Calculated properties

Fe2IrAl3 in P4/mmm by PBEsol → volume 12.1 Å^3/atom